crystal; space group; method; result
Ca2Au3Sb; Pmm2; r2SCAN; "Au 5d orbital occupancy per atom 9.8; occupied Au 5d band center relative to the Fermi level -4.54 eV; Sb 5s orbital occupancy per atom 1.8; occupied Sb 5s band center relative to the Fermi level -9.55 eV; Sb 5p orbital occupancy per atom 4.1; occupied Sb 5p band center relative to the Fermi level -3.05 eV"
Sn4Te2SeS; P2/m; r²SCAN+rVV10; "Sn 5s orbital occupancy per atom 1.9; occupied Sn 5s band center relative to the Fermi level -6.62 eV; Sn 5p orbital occupancy per atom 1.8; Te 5s orbital occupancy per atom 1.8; occupied Te 5s band center relative to the Fermi level -11.93 eV; Te 5p orbital occupancy per atom 4.3"
monoclinic V5Ga5Al2; C2/m; r2SCAN; "V 3d orbital occupancy per atom 4.0; occupied V 3d band center relative to the Fermi level -1.72 eV; Ga 4s orbital occupancy per atom 1.1; occupied Ga 4s band center relative to the Fermi level -7.04 eV; Ga 4p orbital occupancy per atom 2.3; occupied Ga 4p band center relative to the Fermi level -4.03 eV"
tetragonal Fr4CrS4; P4_2/nmc; r²SCAN+rVV10; "Cr 3d orbital occupancy per atom 4.8; Cr 3d-band center vs. VBM (occupied states) -2.48 eV; S 3p orbital occupancy per atom 5.0; S 3p-band center vs. VBM (occupied states) -2.00 eV"
BaCu2Sb2; P4/nmm; r2SCAN; "Sb 5p orbital occupancy per atom 4.1; occupied Sb 5p band center relative to the Fermi level -2.89 eV"
trigonal K3CaMg2F9; P-3m1; r2SCAN; "K 3p orbital occupancy per atom 6.0; K 3p-band center vs. VBM (occupied states) -9.63 eV; F 2p orbital occupancy per atom 5.8; F 2p-band center vs. VBM (occupied states) -1.06 eV"
monoclinic Y3Zr2NbN6; C2/m; r2SCAN; "N 2p orbital occupancy per atom 4.1; occupied N 2p band center relative to the Fermi level -4.50 eV"
Zr5ZnAs3; P63/mcm; r2SCAN; "Zr 4d orbital occupancy per atom 3.3; occupied Zr 4d band center relative to the Fermi level -2.28 eV; Zn 3d orbital occupancy per atom 9.9; occupied Zn 3d band center relative to the Fermi level -7.73 eV; As 4s orbital occupancy per atom 1.5; occupied As 4s band center relative to the Fermi level -11.92 eV"
Ca2Pd3ZnSn4; P-4m2; r2SCAN; "Pd 4d orbital occupancy per atom 9.4; occupied Pd 4d band center relative to the Fermi level -3.36 eV; Zn 3d orbital occupancy per atom 10; occupied Zn 3d band center relative to the Fermi level -7.52 eV; Sn 5s orbital occupancy per atom 1.5; occupied Sn 5s band center relative to the Fermi level -7.60 eV"
hexagonal YFe6Sn6; P6/mmm; r2SCAN; "Y 4d orbital occupancy per atom 2.5; occupied Y 4d band center relative to the Fermi level -2.84 eV; Fe 3d orbital occupancy per atom 6.8; occupied Fe 3d band center relative to the Fermi level -2.90 eV; Sn 5s orbital occupancy per atom 1.4; occupied Sn 5s band center relative to the Fermi level -8.07 eV"
monoclinic Ca2IrSb2; C2/m; r²SCAN+rVV10; "Ir 5d orbital occupancy per atom 8.4; occupied Ir 5d band center relative to the Fermi level -2.59 eV; Sb 5s orbital occupancy per atom 1.7; occupied Sb 5s band center relative to the Fermi level -10.03 eV; Sb 5p orbital occupancy per atom 4.0; occupied Sb 5p band center relative to the Fermi level -3.43 eV"
SrAuIn5; P4/mmm; r2SCAN; "Au 5d orbital occupancy per atom 9.5; occupied Au 5d band center relative to the Fermi level -5.40 eV; In 5s orbital occupancy per atom 1.3; occupied In 5s band center relative to the Fermi level -5.26 eV; In 5p orbital occupancy per atom 2.0; occupied In 5p band center relative to the Fermi level -3.04 eV"